According to optB86b-vdW, Ba4Sb5I2 (I4/mmm) has an average volume per atom of 37 A^3/atom. According to DFT-r2SCAN, AuPd2Mg3H3 (P4/mmm) has an enthalpy of formation of -0.4 eV per atom. At the DFT-r2SCAN level, ZnPb2F6 (I4/mmm) shows a magnetic moment of 0.0 Bohr magnetons per atom. According to DFT-r2SCAN, Cd2SrO3 (R3m) has a density of 5.93 g/cm^3, an energy above the lowest-energy combination of other phases of 95 meV per atom and an E_coh of 3.82 eV per atom. According to DFT-r2SCAN, YCaN3 (Cm) has a density of 4.16 g/cm^3, an energy above the lowest-energy combination of other phases of 99 meV per atom and an E_coh of 5.19 eV per atom. According to DFT-r2SCAN, RuIr4PtBe4 (P4/mmm) has a R(58.4 nm) from TDDFT of 29.7 %, a R(30.4 nm) from TDDFT of 1.94 %, an absorption length at 58.4 nm (TDDFT) of 4.9 nm and an absorption length at 30.4 nm (TDDFT) of 16.3 nm. According to DFT-r2SCAN, Li3H2F (Cmcm) has a density of 1.24 g/cm^3, an energy above the lowest-energy combination of other phases of 30 meV per atom and an E_coh of 3.05 eV per atom. According to DFT-HSE06, MgKAs (P4/nmm) has a calculated band gap of 1.9 eV. According to r2SCAN, of the electrons alone, AgTaO3 (R-3c) has a refractive index of 2.433 and an optical birefringence of 0.007. According to DFT-PBEsol, Pd2Sr2H (P4/mmm) has a magnetic moment of 0.0 Bohr magnetons per atom. According to DFT-HSE06, Ca2LiNF2 (Immm) has a calculated band gap of 2.9 eV. At the DFT-PBEsol level, ThAsSe (P4/nmm) shows an average volume per atom of 23 A^3/atom.